## α-cristobalite SiO2(101) with 4.9 single silanols per nm², C atom (in C4H11O2Si; bonded to 3 H and C) of the adsorbed product of the step O-Si(nPr)(OMe)2* + H2O → O-Si(nPr)(OH)(OMe)* + MeOH (earlier: Si(nPr)(OMe)3 binds at O-H and loses OMe as MeOH), coverage 0.61 per nm²
PBEsol ΔSCF on r2SCAN+rVV10 geometries results
remark: its lab check passed, but had no case like this; the product may have lower forms
core-level C 1s binding energy (from the vacuum level of the adsorbate-free surface, calibrated to one measured line): 290.05 eV